RhSCl in P6_3mc, No. 186 (light: 405, lifetime: 1, gap: G0W0, bands: semilocal) was studied in G₀W₀@r²SCAN, with r²SCAN's spin-orbit correction, where its theoretical band gap in the cell equals 2.24 eV.
Within HSE06, with r²SCAN's spin-orbit correction, BiSr4SbTe in I2_12_12_1, No. 24 (light: sun, lifetime: 1, gap: HSE06, bands: semilocal) is found to have a theoretical band gap in the cell of 1.49 eV.
HgZnS2 in Pna21 (light: 638, lifetime: 1, gap: HSE06, bands: semilocal, shift: 0.08) was studied in HSE06, with r²SCAN's spin-orbit correction and a shift set by hand (remark: with an input set by hand), where its theoretical band gap in the cell equals 1.83 eV.
BeHgSe2 in I-42d, No. 122 (light: 638, lifetime: 1, gap: HSE06, bands: semilocal) was studied in HSE06, with r²SCAN's spin-orbit correction, where its theoretical band gap in the cell equals 1.82 eV.
Within HSE06, with r²SCAN's spin-orbit correction, AgZn2InSe4 in I-42m is found to have a theoretical band gap in the cell of 1.44 eV.
TeS7 in P2_1/c, No. 14 (light: 450, lifetime: 1, gap: HSE06, bands: semilocal, shift: -0.3) was studied in HSE06, with r²SCAN's spin-orbit correction and a shift set by hand (remark: with an input set by hand), where its theoretical band gap in the cell equals 2.24 eV.